DFT results

formula; symmetry; case; method; long-wavelength index of refraction from dynamical mean-field theory
MgV2O5; Cmcm, #63; double counting: following, bands: r2scan, kelvin: 600, wavelength: 633; r2SCAN+DMFT at 600 K with no U on the anions, paramagnetic, at long wavelengths; 2.06
MnCrVO6; P42nm; double counting: following, bands: r2scan, kelvin: 600, wavelength: 633; r2SCAN+DMFT at 600 K with no U on the anions, paramagnetic, at long wavelengths; 3.01
Pb2TiVO6; Pmm2, #25; -; r2SCAN+DMFT at 600 K with no U on the anions, paramagnetic, at long wavelengths; 2.58
TaMoO4; I41md, #109; double counting: following, bands: r2scan, kelvin: 600, wavelength: 633; r2SCAN+DMFT at 600 K with no U on the anions, paramagnetic, at long wavelengths; 2.61
TiVO4; Pc, #7; double counting: following, bands: r2scan, kelvin: 600, wavelength: 633; r2SCAN+DMFT at 600 K with no U on the anions, paramagnetic, at long wavelengths; 2.92
Nb3V3O8; P21/m; double counting: following, bands: r2scan, kelvin: 600, wavelength: 633; r2SCAN+DMFT at 600 K with no U on the anions, paramagnetic, at long wavelengths; 3.23
Fe2Pt2O7; P-1, #2; -; PBEsol+DMFT at 600 K with no U on the anions, paramagnetic, at long wavelengths; 3.02
tetragonal PbVO3; -; double counting: following, bands: r2scan, kelvin: 600, wavelength: 633; r2SCAN+DMFT at 600 K with no U on the anions, paramagnetic, at long wavelengths; 2.58
Pr2Fe2O3Te2; I4/mmm, #139; double counting: following, bands: pbesol, kelvin: 600, wavelength: 633; PBEsol+DMFT at 600 K with no U on the anions, paramagnetic, at long wavelengths; 2.83
TaVO4; I41md, #109; double counting: following, bands: r2scan, kelvin: 600, wavelength: 633; r2SCAN+DMFT at 600 K with no U on the anions, paramagnetic, at long wavelengths; 2.43
BaPbMnTiO6; R3m, #160; double counting: following, bands: pbesol, kelvin: 600, wavelength: 633; PBEsol+DMFT at 600 K with no U on the anions, paramagnetic, at long wavelengths; 2.84
CaLaTiMoO6; P21, #4; double counting: following, bands: r2scan, kelvin: 600, wavelength: 633; r2SCAN+DMFT at 600 K with no U on the anions, paramagnetic, at long wavelengths; 2.35